DFT results

Crystal, Symmetry, System, Theory, Result
Ti2O3F2, Cmmm, -, r2SCAN+U+rVV10, bulk modulus 178 GPa
Mn2Co2Ni2SnGe, P-4m2, -, r2SCAN, shear modulus 82 GPa; Young's modulus 210 GPa
Ti6Rh4Au3, I4/mmm, -, r2SCAN, volume 15.7 Å³/atom
Zr2MnAl3, R-3m, -, r2SCAN, mean energy of a set of vacancies 2.11 eV
Cu2HgGeSeS3, Cm, -, r2SCAN, volume 20.7 Å³/atom
Cs4Co2W2N7, P-1, -, HSE06, computed least direct gap 1.43 eV
Li2VF6, C2/m, -, r2SCAN+rVV10, formation energy -3.21 eV/atom
Zn5OS4, P1, -, r2SCAN, density 4.31 g/cm³; energy above competing phases 48 meV/atom; cohesive energy 3.27 eV/atom
La2ZnO4, P42/ncm, -, "the study of doping limits (r2SCAN, against HSE06's band edges)", p-type doping limit above the valence-band top -0.21 eV
NaCa3TaO6, R-3c, -, r2SCAN, density 4.89 g/cm³; energy above competing phases 39 meV/atom; cohesive energy 6.01 eV/atom
S, P3221, -, r2SCAN+rVV10, binding energy of a hydrogen-like donor 421.0 meV; orbital radius of a hydrogen-like donor 3.2 Å; static permittivity that screens a point charge 5.3
Mg2SbN3, C2/c, -, r2SCAN, binding energy of a hydrogen-like donor 7.7 meV; orbital radius of a hydrogen-like donor 41.2 Å; static permittivity that screens a point charge 22.9
Sr15LaTa7TcO24N8, P1, -, r2SCANh, computed band gap 1.42 eV
B3AsO6, Cc, -, r2SCAN+rVV10, magnetic moment 0.00 μB/atom
Li2PbZn3O6, P31m, -, r2SCAN, electronic permittivity by r2SCAN 4.66
GaAl5O9, P3c1, -, r2SCAN, density 4.44 g/cm³; energy above competing phases 8 meV/atom; cohesive energy 6.19 eV/atom
MoAs, P-6m2, -, r2SCAN, formation energy -0.27 eV/atom
(100)-oriented Mg15ZnO16 surface, Im-3m, -, r2SCAN+rVV10, surface energy 1.25 J/m2
(10-10)-oriented La3Ge2 surface, R-3, -, PBEsol, surface energy 0.90 J/m2
(100)-oriented Fe22GaB6 surface, Fm-3m, -, r2SCAN, surface energy 2.65 J/m2
BiMg4Al5Te10, P1, -, HSE06, computed band gap 2.55 eV
KZnP, P63/mmc, -, HSE06, computed least direct gap 1.69 eV
Ba2SrO2(O2), P4/nmm, -, r2SCAN, bulk modulus 77 GPa
LiAl3, P6_3/mmc, -, r2SCAN, magnetic moment 0.00 μB/atom
Mg3HgO2F4, Cmcm, -, HSE06, formation energy -2.83 eV/atom
Ni11OsP4, P1, -, r2SCAN, magnetic moment 0.00 μB/atom
LaBiAl2O6, Cmc21, -, HSE06, computed band gap 5.19 eV
Sc3InHfN5, R3m, H_i center, r2SCAN, binding energy of one added H atom -1.41 eV; volume that one added H atom takes up 3.9 Å³; change of the cell's net moment with one H atom added 0.00 μB
(110)-oriented WPtSi4 surface, Cmce, -, r2SCAN, surface energy 1.12 J/m2
Na2Sr4(O2)5, P21/c, -, r2SCAN, magnetic moment 0.00 μB/atom
SbP4O12, P-1, -, r2SCAN+rVV10, formation energy -2.07 eV/atom
Ba3Ru2O6(O2)3, C2/m, -, r2SCAN, magnetic moment 0.12 μB/atom